Na4SrTe2F2 (space group P4/mmm) (at 1 GPa) was studied in r2SCAN+D3(BJ), where its calculated lowest direct band-gap energy E_dir equals 0.828 eV.
Pd2SSe (space group P-4m2) was studied in GAM, where its compression modulus equals 69 GPa.
Within PET-MAD-S 1.6+D3(BJ) (machine-learned potential), C5As4 (space group R3c, no. 161) is found to have a volume per atom of 22 Å^3/atom.
Within SevenNet-0 (machine-learned potential), Hf4MoGa (space group P4/mcc, no. 124) is found to have a c44 of 16.55 GPa, a Poisson's ratio (Voigt–Reuss–Hill average) of 0.430, a longitudinal sound velocity v_l (polycrystalline) of 3.317 km s⁻¹, a v_t (polycrystal) of 1.163 km s⁻¹ and an elastic Debye temperature θ_D of 143.4 K.
Within PBEsol, Mg4S2SeTe (space group P3m1, no. 156) (remark: without LO-TO splitting) is found to have a top zone-centre optical mode of 357 cm⁻¹.
Within PET-OMat-S (machine-learned potential), Ga6BP6Sb (space group R3m, no. 160) is found to have a Voigt–Reuss–Hill shear modulus of 40.56 GPa, a Young's modulus (Voigt–Reuss–Hill average) of 102.6 GPa, a c11 of 123.3 GPa, a c12 of 43.19 GPa, a c13 of 42.31 GPa and a c33 of 155.7 GPa.
AgTaI6 (space group C2/m, no. 12) (on the lattice of NaTaI6) was studied in HSE06+D3, where its mean nearest-neighbour (NN) spacing equals 2.784 Å and its mean Ag-site bond distance (CN = 6) equals 3.159 Å.
Ac2SeTeBr2 (space group P-3m1, no. 164) was studied in HSE06, where its E_f equals -1.9 eV per atom.